SiC (space group F-43m, #216), isotropic in-plane tensile strain, (111) orientation, out-of-plane lattice spacing optimized by r2SCAN => strain energy (at 0.8% biaxial strain) 2.5 meV/atom, strain energy (at 2% biaxial strain) 15.2 meV/atom, strain energy (at 4% biaxial strain) 57.9 meV/atom, strain energy (at 6% biaxial strain) 124.2 meV/atom, strain energy (at 8% biaxial strain) 210.2 meV/atom, strain energy (at 10% biaxial strain) 312.5 meV/atom